At the r2SCAN level, SrY₃Si₄ in Cm, No. 8 shows a ΔHf of -0.75 eV per atom. According to r2SCAN, ZnAl₂GeN₄ in I4̄2m, No. 121 has a ΔHf of -0.98 eV per atom. At the AM05 level, AuZnGe in F-43m shows a ΔHf of -0.09 eV per atom. According to LDA, Mg₂CdZn₂S₅ in I4̄m2, No. 119 has a ΔHf of -1.07 eV per atom. According to r2SCAN+rVV10, W₂Mo₂Si₇Ge in I4mm, No. 107 (remark: doubtful: it includes the strain energy of another functional's geometry) has a ΔHf of -0.35 eV per atom. According to LAK, VTaCO in P6̄m2, No. 187 has a ΔHf of -0.89 eV per atom. At the PBEsol level, YScIn₂N₄ in I4̄m2, No. 119 shows a ΔHf of -0.88 eV per atom. According to PET-OMat-S (machine-learned potential), NaLaTe₂ in R3̄m, No. 166 has a ΔHf of -1.42 eV per atom.